PBEsol run on orthorhombic PdVSi2 [Pmc21] finished: electronic density of states near the Fermi level (within about 0.2 eV) = 0.695 states/eV per atom
r2SCAN run on trigonal ZnAl2 [P-3m1], (0001) plane strained biaxially by -3%, remaining dimensions unchanged finished: electronic density of states near the Fermi level (within about 0.2 eV) = 0.328 states/eV per atom, average vF = 13.02 10⁵ m/s, total energy per atom referenced to zero strain = 24.25 meV per atom, ⟨σ∥⟩ (tension positive) = -8.546 GPa
PBEsol run on CrNbS4 [Cmmm], -1% uniaxial strain along [001] finished: electronic density of states near the Fermi level (within about 0.2 eV) = 0.522 states/eV per atom, DOS spin polarization near EF = 20.86 %, maximum local spin moment = 2.068 μ_B, total energy per atom referenced to zero strain = 0.801 meV per atom, uniaxial stress (tension positive) = -1.185 GPa
PBEsol run on orthorhombic Sc2B2SbP3 [Fmm2], constrained to the Al2B2SbP3 lattice finished: electronic density of states near the Fermi level (within about 0.2 eV) = 0.330 states/eV per atom